Mo(110), with half a layer of O in threefold hollows (2×1), N atom (in C4H10N; bonded to 2 C, and to 2 Mo of the surface) of reacted Hf(NEt2)4 (split into C12H30HfN3 (on O) and C4H10N (on Mo)), coverage 0.55 per nm² by RPBE ΔSCF on r²SCAN+rVV10 geometries (remark: its lab check passed, but had no case like this; other products may be lower) => core-level N 1s binding energy (from the Fermi level, calibrated to one measured line) 398.08 eV
zinc-blende AlAs (F-43m), Cr on Al's site, in its lowest form at each charge by DFT-r2SCAN (remark: not checked against measurements) => relaxation volume (charge -1, Fermi level at the valence band top) 3.6 Å³, relaxation volume (charge -1, Fermi level at the conduction band bottom) 6.8 Å³, slope of the formation energy with tensile biaxial strain in the (001) plane (charge -1, Fermi level at the valence band top, minimum over orientations) -76 meV/%, slope of the formation energy with tensile biaxial strain in the (001) plane (charge -1, Fermi level at the valence band top, maximum over orientations) 11 meV/%, slope of the formation energy with tensile strain under uniaxial stress along [110] (charge -1, Fermi level at the valence band top, minimum over orientations) -37 meV/%, slope of the formation energy with tensile strain under uniaxial stress along [110] (charge -1, Fermi level at the valence band top, maximum over orientations) 5 meV/%
Si_C substitutional defect near the nitrided SiO₂/4H-SiC(112̄0) interface, at a depth of 5.3 Å in the 4H-SiC from interface 2, site bound to 4 Si by DFT-HSE06 (remark: one site in one model) => net spin moment (charge state +1) 1 μB, length of the Si atom's shortest bond, to Si (charge state +1) 2.164 Å, intrinsic atomic orbital (IAO) charge of the Si atom (charge state +1) -0.12 e, largest Hirshfeld spin of one atom, on Si (charge state +1) 0.23 μB
AlN(101̄0) (clean surface), etch step CF4(g) → CF2 (on 1 N) + 2 F (each on 1 Al), with the surface's Al-N formed, and Al-N parted (CF4 breaking its C-F bond), 0.93 nm² supercell by r²SCAN+rVV10 (remark: crowded by its periodic images; so low a frequency is only rough) => lower bound on the transition state's imaginary frequency 169 cm-1
amorphous Ga-Zn oxide (Ga:Zn = 1:5), O atom (neighbours Zn at 1.84 Å (which has 4 O), Zn at 1.98 Å (4 O), Zn at 1.99 Å (4 O), Zn at 2.09 Å (4 O)), defect-free, quenched sample 5, 1 eV broadening, energy scale calibrated to ZnO's measured peak by LAK with a full core hole on r²SCAN geometries (remark: not checked against measurements; a learned potential made the glass) => peak cross-section of the O K-edge absorption (1st of 3 peaks) 1.07 Mb, peak cross-section of the O K-edge absorption (2nd of 3 peaks) 0.62 Mb, peak cross-section of the O K-edge absorption (3rd of 3 peaks) 0.43 Mb
In-Ga-Zn oxide (amorphous, 1:2:1 metal atomic ratio), O vacancy with one H 2.0 Å away (charge 0; as H on metal; the missing O was bonded to 2 Ga and 1 Zn; the metals nearest to the vacant site are Ga at 1.6 Å, Zn at 2.1 Å, Ga at 2.3 Å, Ga at 3.1 Å and Zn at 3.1 Å) by DFT-r2SCAN (remark: not checked against measurements; a learned potential made the glass; this form is never the stable one in HSE06) => standard deviation of the whole ESR pattern from In, Ga and H hyperfine splittings 58.0 mT, standard deviation of the whole ESR pattern from In, Ga and H hyperfine splittings (without the nucleus that adds most) 4.6 mT, participation ratio of the spin (as a share of a cell of about 170 atoms) 0.041
AbBcBbA BcCaCcB to AbBcBbA CaAbAaC sliding transition of a parallel MoSi₂N₄ bilayer, 8 GPa out-of-plane compression, bottom-to-top site notation, anions capitalized by optB86b-vdW (remark: the same calculation in r2SCAN+rVV10 missed its lab check) => width of a shear domain wall (Frenkel-Kontorova model) 4.00 nm
crystalline InAlP₂ (P-4m2) with 6.8×10²⁰ cm⁻³ of Be impurities at 6.25% In-site occupancy, ordered alloy, neutral dopants in a periodic supercell, undoped r2SCAN lattice parameters, without SOC by LAK on r²SCAN geometries (remark: not checked against measurements) => shift of the valence band edge on doping (aligned at the host's cores) 0.054 eV, spectral weight kept by the valence band edge 98 %, share of the valence band edge on Be 0.6 %, shift of the conduction band edge on doping (aligned at the host's cores) 0.066 eV, spectral weight kept by the conduction band edge 99 %, share of the conduction band edge on Be 0.9 %
N2 O1 Si2, struck Si lattice atom, sinoite-type, c < b < a setting, N_3O_1 site, 200-atom supercell, 0 K, PKA directed ~3° from a back-bond direction pointing away from that neighbour, 68° from a nearest-neighbour bond direction, 81° to the c axis, impact parameter 1.6 Å to the N atom 0.7 Å ahead, one run with a 42.8 eV PKA by DFT-r2SCAN (remark: not checked against measurements) => potential energy over the perfect crystal's (at the trajectory's highest frame) 34.74 eV
slab model of the orthorhombic Pca21 ZrO₂ (100) surface (free-standing, 6 cation layers), in-plane variable-cell relaxation, area A taken as cut, bare surfaces, polar axis ∥ [001] by r²SCAN+rVV10 (remark: this method missed its lab check; the film left that phase as it relaxed, and what it became depends on the search) => change from the bulk in the spacing between cation layers 1 and 2 (counted from the surface, mean of both faces) -7.2 %, change from the bulk in the spacing between cation layers 2 and 3 (counted from the surface, mean of both faces) 8.7 %, change from the bulk in the spacing between cation layers 3 and 4 (counted from the surface, mean of both faces) -7.8 %
Ge, complex formed by an O interstitial and a substitutional S impurity (Oᵢ–S_Ge), at the measured lattice, charge +1, spin 1/2, about C1 symmetry, nucleus: Ge with 4 Ge at 2.44 to 2.45 Å, 6.11 Å from the atom with the most spin by r²SCAN on HSE06 geometries => net spin on the atom (in its Voronoi cell) 0.021 electrons
Ga1 N1, K incorporated on the Ga sublattice (K_Ga), q = +1, S = 3/2, approximate Cs symmetry by DD-PBE0 on HSE06 geometries (remark: a state with opposed spins is lower; the ground state is unsure) => net spin on all the Ga atoms -0.05 electrons, net spin on all the K atoms 0.11 electrons, net spin on all the N atoms 2.94 electrons
Si-Br bond cleavage in Si(SiH₃)₃-Br (cluster model of halogen-etched Si) by aqueous OH⁻, no additional explicit H2O molecules, 1 mol/L etchant, direct route without an adduct by DLPNO-CCSD(T)/CBS//B3LYP-D4 plus ωB97M-V/SMD solvation (remark: this method missed its lab check; no saddle was found, so a constrained structure stands in for it; with so few waters the separated reactants lie too high, so the etchant seems too reactive) => Gibbs energy of the transition state relative to the separated reactants (Si-O forms and Si-Br breaks, 25 °C) 20.9 kJ/mol
heavily Mo-doped In₂O₃ (Ia-3) with 3.12% substitution on the In sublattice (9.5×10²⁰ cm⁻³), neutral dopants periodically arranged on sites of symmetry -3 with 6-fold oxygen coordination, undoped lattice constants from r2SCAN, SOC omitted by LAK on r²SCAN geometries (remark: not checked against measurements; another form is close in energy, and other methods may prefer it; dopant states pin the Fermi level, so the carrier count is an estimate) => mean energy of the minority-spin Mo d level in the conduction band (above the valence band edge) 5.40 eV, bottom of the minority-spin Mo d level in the conduction band (above the valence band edge) 5.00 eV, top of the minority-spin Mo d level in the conduction band (above the valence band edge) 5.72 eV, filling of the minority-spin Mo d level in the conduction band 0.0 %, share on Mo of the minority-spin Mo d level in the conduction band 52 %
TiSi2 (Cmcm), Cl migration by the interstitial mechanism, on the way Cl takes a site of Si and pushes that atom out, in the fastest direction, along [001], under 1 bar of Cl2, as if the solution stayed dilute and no compound formed by PBEsol + harmonic transition-state theory on rescaled r²SCAN geometries and vibrations (remark: not checked against measurements; one hop wasn't confirmed by a DFT saddle, so a barrier may be higher; reaching this path from the most stable site may cost more) => log10 of the permeability in atoms/(m s) (100 °C) -72.2, log10 of the permeability in atoms/(m s) (400 °C) -32.0, log10 of the permeability in atoms/(m s) (800 °C) -13.4
In-Ga-Zn oxide (amorphous, 4:2:3 metal atomic ratio), In atom (with a share of the trapped electrons; neighbours O at 2.08, 2.10, 2.11 and 2.20 Å; nearest metal In at 2.86 Å; 2.07 Å from the defect) at an O vacancy (charge 0; the missing O was bonded to 2 In and 1 Zn; nearest metals In at 1.8 Å, Zn at 2.0 Å, In at 2.1 Å, In at 3.5 Å and Ga at 3.5 Å) by r²SCAN ΔSCF (remark: not checked against measurements; a learned potential made the glass) => core-level In 3d binding-energy shift (relative to its element's mean in the defect-free film) -0.28 eV
alpha-MoTe₂, Mg incorporated on the Mo sublattice (Mg_Mo) by DFT-HSE06 (remark: this charge state isn't settled) => distance from the Mg atom to its nearest neighbour, Te (charge 0) 2.78 Å, displacement of the Mg atom from the lattice site (charge 0) 0.30 Å, distance from the Mg atom to its nearest neighbour, Te (charge -1) 2.82 Å, displacement of the Mg atom from the lattice site (charge -1) 0.08 Å, distance from the Mg atom to its nearest neighbour, Te (charge -2) 2.81 Å, displacement of the Mg atom from the lattice site (charge -2) 0.07 Å
Mg1 O1, C incorporated on the O sublattice (C_O), total magnetic moment 3 μB for q = +1 and 2 μB for q = 0 by DD-r²SCAN (remark: such values missed their lab check) => emission width at 0 K (hole capture at charge 0) 0.69 eV
reaction Al(CH3CH(CH2)CH3)2(iPr-amd)* → Al(CH3CH(CH2)CH3)(iPr-amd)* + CH3CH(CH2)CH3* on Al/Cu-terminated η2-CuAl(001) (axes b < c < a), iPr-amd: N,N'-diisopropylacetamidinate by optB88-vdW//rev-vdW-DF2 (remark: the same calculation in rev-vdW-DF2 missed its lab check) => activation barrier from the adsorbed reactant 0.31 eV, energy of the transition state relative to the gas-phase reactant -1.35 eV
zincblende SiC, complex formed by antisite C on the Si sublattice and antisite C on the Si sublattice (C_Si–C_Si), ground-state configuration in each charge state by DFT-HSE06 (remark: not checked against measurements) => lowest principal value of the elastic dipole (positive if it expands the crystal) (charge +2, Fermi level at the valence band top) -31.4 eV, middle principal value of the elastic dipole (positive if it expands the crystal) (charge +2, Fermi level at the valence band top) -26.9 eV, highest principal value of the elastic dipole (positive if it expands the crystal) (charge +2, Fermi level at the valence band top) -7.3 eV
α-quartz SiO₂, complex formed by a F interstitial and Hf incorporated on the Si sublattice (Fᵢ–Hf_Si), spin-polarized, total moment 0 μB at charge state +1 and 1 μB at charge state 0, not the lowest-energy structure but a metastable one at charge state +1 by DFT-r2SCAN (remark: the same atoms are lower as another defect; one vibration describes it poorly; one charge would lose its carrier to a band; such barriers missed their lab check, and real ones can be far lower) => classical capture barrier from the configuration-coordinate curves (hole capture at charge 0) 0.90 eV
gas-phase dissociative electron attachment e⁻ + NiF(iPr-amd) → Ni(iPr-amd) + F⁻, iPr-amd: N,N'-diisopropylacetamidinato by B2GP-PLYP-D3(BJ)//ωB97X-D3(BJ) (remark: not checked against measurements) => thermochemical threshold energy at 0 K 1.21 eV
the reaction Si3H8* → SiH3SiH2SiH2* + H* on Si-terminated Mo3Si(110) precovered with 3.0 CO per nm², 1.35 nm² cell by optB88-vdW//rev-vdW-DF2 (remark: the same calculation in rev-vdW-DF2 missed its lab check on clean surfaces' barriers) => reverse activation barrier from the separately adsorbed products 0.09 eV, energy of the transition state relative to the gas-phase reactant -1.77 eV, energy of the transition state less that on the clean surface, both relative to the gas 0.01 eV
(001)-oriented monoclinic WO₃ with a bare surface, band of the Mo-Cl stretch of Cl bonded to Mo (mixed with the W-O stretch of O bonded to Mo and W; one mode per cell) at the reacting site after the step MoO2Cl2 → MoO2Cl* + Cl*, 1.1 nm² supercell by rev-vdW-DF2 (remark: such values missed their lab check in r2SCAN+rVV10; the product may have lower forms) => harmonic wavenumber 460 cm-1